Calculated properties

Compound & Symmetry & Theory & ε$_{elec}$ from r2SCAN \\
\hline
SrWO$_4$ & P2$_1$/c, no. 14 & r2SCAN & 3.12 \\
MgBe$_3$Se$_4$ & P-43m, no. 215 & r2SCAN & 5.24 \\
NaIO$_3$ & R3c, no. 161 & r2SCAN & 3.36 \\
Mg$_2$Ga$_2$(CN$_2$)$_5$ & P-1, no. 2 & r2SCAN & 3.23 \\